## GeVCl4 [I212121]
r2SCAN+U results
computed energy band gap: 2.7 eV

## triclinic Th(SeO3)F2 [P-1, triclinic]
HSE06 results
computed energy band gap: 5.8 eV

## cubic Rb2NaMoF6 [Fm-3m, cubic]
PBEsol results
computed energy band gap: 1.9 eV

## tetragonal Na5Fe4O8 [P-4, tetragonal]
r2SCAN results
computed energy band gap: 0.0 eV

## monoclinic RbAgZrTe3 [P2_1/m, monoclinic]
HSE06 results
computed energy band gap: 0.6 eV

## TiSi5O12 [I222]
HSE06 results
computed energy band gap: 6.4 eV

## rhombohedral PbGeTe2 [R3m, rhombohedral]
HSE06 results
computed energy band gap: 1.1 eV

## RbK2GaBi2 [Ibam]
HSE06 results
computed energy band gap: 0.5 eV

## cotunnite SrF2
HSE06 results
computed energy band gap: 9.5 eV

## willemite-II Si3N4
HSE06 results
computed energy band gap: 5.5 eV
expt.: Si3N4 (γ, spinel, Fd-3m): band gap 5.05 eV

## tetragonal Ag2InAlSe4 [I-4, tetragonal]
HSE06 results
computed energy band gap: 1.6 eV

## TlCu(CN)2 [P4/mmm]
HSE06 results
computed energy band gap: 3.3 eV

## tetragonal Co5B2P [I4/mcm, tetragonal]
PBE results
computed energy band gap: 0.0 eV

## tetragonal Lu2Zr4SnSb2 [I4/mmm, tetragonal]
r2SCAN results
computed energy band gap: 0.0 eV

## NpPd2Ge2 [P21/m]
r2SCAN results
computed energy band gap: 0.0 eV

## PtTeS [P63/mmc]
r2SCAN+rVV10 results
computed energy band gap: 0.4 eV